Computed values

With r2SCAN on r2SCAN+rVV10 geometries, we obtain for 2H-MoSe2 (P63/mmc) with a substitutional Zr_Mo density of 6.7×10²⁰ cm⁻³ (4.17% of the Mo sublattice) (layered bulk crystal, periodic neutral dopants, pristine r2SCAN+rVV10 cell, no SOC) (remark: not checked against measurements) an undoped-host energy of the conduction valley 0.25 of the way from K toward H, measured from the CBM of 0.179 eV, a doping-induced change in the energy of the electron valley at 0.25 along the K→H line above the conduction band edge of 0.012 eV, a valence-band maximum minus the K valence-valley energy, undoped host of 0.323 eV and a doped-minus-undoped depth of the valence valley at K below the valence band edge of -0.079 eV.
Calculations on gaseous YCl(NiPr2) (name: chloro(diisopropylamido)yttrium) with ωB97M-V//ωB97X-D3(BJ) (remark: not checked against measurements) yield an adiabatic EA with rearrangement of the anion of 0.98 eV.
With ωB97M-V/SMD//B3LYP-D4 with 12 explicit outer waters, we obtain for [WF3(OH)3]2- in aqueous media (octahedral, spin multiplicity 3) a net IAO charge on the outer-sphere waters of -0.54 e.
Calculations on the 6-cation-layer brookite TiO2(111) slab in vacuum (hkl relative to a 9.2 Å × 5.4 Å × 5.1 Å cell, unpassivated) with r2SCAN+rVV10 (remark: not checked against measurements; these methods wrongly put other TiO2 phases below rutile) yield a relative energy with respect to the bulk rutile phase (P42/mnm) of 218.0 meV per cation and a ΔE_bulk of the parent crystal vs. rutile (P42/mnm) of -15.8 meV per cation.
With r2SCAN meta-GGA, we obtain for BeTe [F-43m] (in tension along [111], other stresses relaxed) a minimum eigenvalue of the acoustic tensor at 12.5% tensile strain of 9.2 GPa.
Calculations on an In atom (bonded to 6 O at 2.07 to 2.38 Å) in non-crystalline In–Ga–Zn oxide with [In]:[Ga]:[Zn] = 1:2:1 (no defects, quench #5) with r2SCAN with semicore states (remark: such values missed their lab check, which had only other elements; a learned potential made the glass) yield a ¹¹⁵In quadrupolar coupling constant C_Q of 272 MHz.
With r2SCAN molecular dynamics, we obtain for the recoil ejection of CuI from the surface of I/Cu(111) at a coverage of 1.5 atoms/nm² (single trajectory, E_recoil = 5.343 eV, whole-group kick of CuI (shared ligands counted) outward along the surface normal, 9 Cu-Cu + 2 I-Cu anchoring bonds, Cu depth 2.22 Å below the highest atom, 0.66 nm² cell at 0 K) a maximum pull-back force F_max(CuI) of 1.78 eV/Å, a Δz of CuI at F_max of 1.32 Å, an angle between the CuI velocity and the surface normal at the moment of escape of 15 °, a lateral KE of the ejected CuI as it comes clear of 0.02 eV, a rovibrational kinetic energy of CuI as it clears the surface of 0.47 eV and an instantaneous kinetic energy of the substrate atoms as the CuI breaks clear of 0.21 eV.
With HSE06 on r2SCAN geometries, we obtain for an O atom (bonded to 4 In; 3.38 Å from the defect) at interstitial H (charge +1; as a hydroxyl; nearest metals In at 2.4 Å, In at 2.6 Å, In at 2.7 Å, In at 2.8 Å and In at 3.1 Å) in non-crystalline In–Ga–Zn oxide with [In]:[Ga]:[Zn] = 10:1:1 (remark: such values missed their lab check; a learned potential made the glass) a ¹⁷O QCC (C_Q) of -1.88 MHz.
With r2SCAN meta-GGA, we obtain for diffusion of interstitial Mg in hexagonal GeO2 (path: the lowest for long-range travel along one line, charge +2) (remark: a rival form or path lies close; not checked against measurements) a minimum eigenvalue of ΔP_ij = P_ij(saddle) − ⟨P_ij(ground state)⟩, averaged over orientations, P being the elastic dipole tensor (positive for expansion) of -3.1 eV, an intermediate principal value of the saddle-point elastic dipole tensor relative to the orientation-averaged ground state (positive = expansive) of -1.6 eV and a largest principal value of the saddle-point elastic dipole tensor relative to the orientationally averaged ground-state dipole tensor (positive for lattice expansion) of 5.2 eV.
With r2SCAN+rVV10, we obtain for a C atom (in C8H20N2Si; bonded to 2 H, N and C; C-N 1.47 Å, C-C 1.52 Å; one of 2 alike) of reacted SiH2(NEt2)2 (split into C8H20N2Si (on O and Ru) and 2 × H (on Ru)) on Ru(0001) slab with an ordered (2×2) overlayer of O adatoms in threefold hcp positions (¼ monolayer) (areal coverage of 0.57 per square nanometer) (remark: other products may be lower) a length of the shortest carbon–hydrogen bond of 1.09 Å, a largest bond length d(C–H) of 1.10 Å and a z coordinate relative to the highest non-hydrogen atom of the slab without adsorbate of 3.1 Å.
With HSE06 (partly with r2SCAN force constants) + T-matrix and Boltzmann transport, we obtain for Zn-site B in zincblende zinc telluride (q = +1, defect density 1×10²⁰ cm⁻³, without phonon-carrier scattering) (remark: the same calculation in r2SCAN missed its lab check on dopants that give free carriers; the defect's scattering is probably a little low) an avg. phonon-defect scattering rate (ΔIFC only, f = 0.5 THz) of 0.047 ns⁻¹, an avg. phonon-defect scattering rate (ΔIFC only, f = 1 THz) of 1.7 ns⁻¹, an avg. phonon-defect scattering rate (ΔIFC only, f = 1.5 THz) of 21 ns⁻¹ and an avg. phonon-defect scattering rate (ΔIFC only, f = 2 THz) of 58 ns⁻¹.
With RPBE//r2SCAN+rVV10, we obtain for the etch step XeF2(g) → 2 F (each on 1 Ge) + Xe (near the surface, with no covalent bond to it) (XeF2 breaking its Xe-F bond) on bare Ge(111), with adatoms and rest atoms (2×2) (simulation cell of 1.66 nm²) (remark: not checked against measurements) an initial-state adsorption energy E_ad (negative for binding) of 0.16 eV and a reaction energy from separated reactants to product of -4.40 eV.
Calculations on an In atom (bonded to 3 O at 2.08 to 2.16 Å and 1 N at 2.16 Å; bonded to the added N; 6.0 Å into the amorphous InGa3Zn2O8 from the other interface) at an O vacancy with added N (charge -1; 6.2 Å into the amorphous InGa3Zn2O8 from the interface) in a stack of amorphous HfO2 on amorphous InGa3Zn2O8 with PBEsol ΔSCF on HSE06 geometries (remark: atoms' shifts narrowly missed their lab check; one small model of the interface; includes a wider rearrangement of the stack) yield an In 3d BE shift vs. the same atom without the defect of -0.25 eV, an initial-state In 3d binding energy shift relative to the same atom in the defect-free structure of -0.14 eV and a final-state contribution to the In 3d core-level shift relative to the same atom without the defect of -0.11 eV.
Calculations on gaseous AlF(NH2)2 (name: diamidofluoroaluminium) with binary-encounter-Bethe (BEB) theory on G0W0 levels//ωB97X-D3(BJ) (remark: not checked against measurements) yield an ionization rate constant K_iz for Maxwellian electrons at T_e = 2 eV of 1.9e-16 m³/s, an ionization rate constant K_iz for Maxwellian electrons at T_e = 3 eV of 1.6e-15 m³/s, an ionization rate constant K_iz for Maxwellian electrons at T_e = 5 eV of 1.1e-14 m³/s and an ionization rate constant K_iz for Maxwellian electrons at T_e = 10 eV of 5.8e-14 m³/s.
Calculations on the reaction O-H* + InCl3 → O-InCl2* + HCl (first ligand exchange) on OH-functionalized amorphous InGaZnO4 (6.9 groups/nm²) (in-plane supercell area of 1.16 nm²) with rev-vdW-DF2//r2SCAN+rVV10 (remark: not checked against measurements; a more strongly bound state lies off this path; one patch of a glass that a learned potential made; the gas binds more strongly elsewhere, from where a barrier would be higher) yield a reactant E_ad (negative for exothermic adsorption) of -1.98 eV.
Calculations on wurtzite AlN with Y on 16.7% of the cation sites, with the dopants confined to every second basal plane (stress-free, Al40Y8N48 cell) with HSE06 on r2SCAN+rVV10 geometries (remark: this method missed its lab check) yield a calculated bandgap energy (counting any defect levels) of 4.26 eV.
With DFT (PBEsol), we obtain for Zn_3 on monolayer h-BN (before reaction with the surface) (remark: the same calculation in r2SCAN+rVV10 missed its lab check) a relative energy of the upright or heaped isomer with respect to the flat-lying isomer of 0.08 eV.
Calculations on a surface Si atom (bonded to Si and 2 Ge, and to F of the adsorbate; 0.5 Å below the adsorbate-free surface's top heavy atom) beside reacted F2 (split into 2 × F (on Si)) on bare Si0.5Ge0.5(100), with buckled dimers (p(2×2)) (coverage 0.82 per nm²) with PBEsol ΔSCF on r2SCAN+rVV10 geometries (remark: one random arrangement of the alloy; other products may be lower) yield a Si 2p3/2 BE (vs. E_vac of the adsorbate-free surface, one-point calibration to experiment) of 105.27 eV and a Si 2p3/2 binding energy shift relative to the substrate peak of 0.98 eV.
With DD-r2SCAN, we obtain for the F(O)–C(O) pair in alpha-Al2O3 [#167] (global-minimum configuration found for each charge state) (remark: the pair may not be bound; the supercell may bias an open shell's anisotropy; not checked against measurements) a gradient of formation energy against tensile biaxial strain, (001) plane, charge +2, p-type limit (E_F at VBM) of -81 meV/%, a strain derivative of the defect formation energy for uniaxial stress along [100] (tensile strain positive), charge state +2, E_F at the VBM, minimum over defect orientations of -42 meV/% and a strain coefficient of the formation energy (tension positive) for uniaxial loading along [100] with free lateral relaxation, most positive over orientations, charge +2, Fermi level at E_V of -5 meV/%.
With rev-vdW-DF2, we obtain for Ti(C6H6)2 adsorbed on Si-terminated C54-TiSi2(111) precovered with 8.8 Cl per nm² (1.82 nm² cell) (remark: this method missed its lab check on clean surfaces; the surface itself rearranges; an adsorbed state may be short-lived; the layer has a lower arrangement that the search missed; may include a further rebuilding of the surface; it binds differently on the clean surface) a shift in adsorption energy vs. the clean surface (positive if weaker) of -0.27 eV.
With ωB97M-V/SMD//B3LYP-D4, we obtain for the first transition state in the aqueous cleavage of the In-O bond of In(OH)2(H2O)-OZn(OH)(H2O)2 (a cluster model of an oxide of In, Ga, Zn or Sn, such as IGZO or ITO) by HCl (3 further explicit waters, etchant at 1 mol/L, its parts already together, a path on which the metal first binds the new group; at this point: In-Cl forms) a bond order (Wiberg) of the In–O linkage to the departing fragment of 0.39 and a WBI of the forming In–Cl bond of 0.28.
Calculations on the H(i)–N(As) pair in zinc-blende GaAs [#216] (N↑ − N↓ equivalent to 1 μB at q = 0 and 0 μB at q = -1, higher-lying local minimum at q = 0) with DD-r2SCAN yield a (0/-) CTL above the VBM of 0.77 eV and a (0/-) CTL below the CBM of 0.57 eV.
Calculations on an O atom (bonded to 3 Ga; 2.29 Å from the defect) at interstitial H (charge -1; as a hydroxyl; nearest metals Ga at 2.4 Å, Ga at 2.5 Å, Ga at 2.8 Å, Ga at 3.0 Å and Ga at 3.0 Å) in Ga2O3 (amorphous) with HSE06 on r2SCAN geometries (remark: such values missed their lab check; a learned potential made the glass; metals trap two of the electrons; includes a lasting rearrangement of the glass) yield a ¹⁷O QCC (C_Q) of 5.99 MHz.
Calculations on an O atom (bonded to 4 In at 2.14 to 2.28 Å) in non-crystalline In–Ga–Zn oxide with [In]:[Ga]:[Zn] = 4:1:1 (no defects, quench #7) with r2SCAN with semicore states (remark: such values missed their lab check; a learned potential made the glass) yield a ¹⁷O QCC (C_Q) of -2.26 MHz.
Calculations on atomic H adsorbed on Co/Si-terminated CoSi(100) precovered with 1.9 (EtCp) per nm² (in-plane cell area 1.56 nm²) with rev-vdW-DF2 yield a shortest H–Co bond length between adsorbate and surface of 1.51 Å.
Calculations on the reaction Ge-Ge + H2O → Ge-OH + H-Ge of one molecule with one Ge-Ge bond in amorphous phase of GeSe (for one 2.47 Å bond taken as typical, between an attacked Ge with 2 Se and 2 Ge nearest neighbours and a leaving Ge with 2 Se and 2 Ge at 91°, 102° and 151° to the bond) with r2SCAN+rVV10 (remark: barely checked against measurements; a learned potential made the glass; probably about 0.2 eV too low, to judge by coupled cluster on molecules) yield an E(TS) − E(free molecule) − E(empty glass) of 1.89 eV and an activation energy relative to the molecule's lowest-energy state next to the bond of 2.42 eV.
Calculations on C on N's site next to O on N's site in Si2N2O [Cmc21] (charge +1, spin 1/2, about C1 symmetry, nucleus: O with 3 Si at 1.76 to 1.80 Å, part of the defect, 2.8 Å from the atom with the most spin) with r2SCAN on HSE06 geometries (remark: in a test radical the isotropic part was over 25% off the all-electron value) yield a ¹⁷O isotropic hyperfine coupling constant of 2.26 MHz and a ¹⁷O dipolar hyperfine coupling T (A∥ = a_iso + 2T) of 0.17 MHz.
Calculations on gaseous Nb(CH3CH(CH3)O)(N(CH3)2)4 with ωB97X-D3(BJ) yield a dipole moment μ of 1.03 D.
Calculations on the P(Si)–N(O) pair in HfSiO4 [#141] (charge +1, spin 1/2, about Cs symmetry, nucleus: Si with 4 O at 1.62 to 1.63 Å, 4.05 Å from the atom with the most spin) with HSE06 hybrid DFT yield a Voronoi spin population of the atom of 0.000 electrons.
Calculations on the reaction H(g) + Cl* → HCl(g) (abstraction by a radical) at a surface Sn atom next to Ge on Cl-covered Ge(001)-2×1 (2.56 nm² cell) with RPBE//r2SCAN+rVV10 (remark: not checked against measurements) yield a pre-reaction adsorption energy, negative when bound of 0.07 eV, an energy of reaction between isolated reactants and isolated products of -1.47 eV, a reaction energy to the adsorbed product state, referenced to the separated reactants, before desorption of -1.43 eV and a desorption energy of the volatile product of -0.03 eV.
Calculations on an O atom (neighbours Ga at 1.83 Å (which has 4 O), Ga at 1.99 Å (5 O), Zn at 2.09 Å (4 O); 3.23 Å from the defect) at an O vacancy (charge 0; the missing O was bonded to 2 Ga and 1 Zn; nearest metals Zn at 1.3 Å, Ga at 1.5 Å, Ga at 2.9 Å, Ga at 3.2 Å and Ga at 3.3 Å) in non-crystalline In–Ga–Zn oxide with [In]:[Ga]:[Zn] = 1:4:1 with HSE06 ΔSCF on r2SCAN geometries (remark: not checked against measurements; a learned potential made the glass) yield a core-electron binding energy shift ΔCEBE of O 1s from the O mean in the defect-free film of -0.43 eV.
Calculations on an O atom (bonded to 1 Ga and 2 Zn; 3.19 Å from the defect) at an O vacancy with one H 2.6 Å away (charge -1; as H on metal; the missing O was bonded to 4 Zn; the metals nearest to the vacant site are Zn at 1.5 Å, Zn at 1.6 Å, Zn at 1.8 Å, Zn at 2.1 Å and Zn at 3.5 Å) in amorphous Ga-Zn-O with Ga:Zn = 1:2 with LAK on r2SCAN geometries (remark: such values missed their lab check; a learned potential made the glass; metals trap two of the electrons, and in HSE06 such forms are almost never as stable as charge +1) yield a ¹⁷O QCC (C_Q) of 4.84 MHz.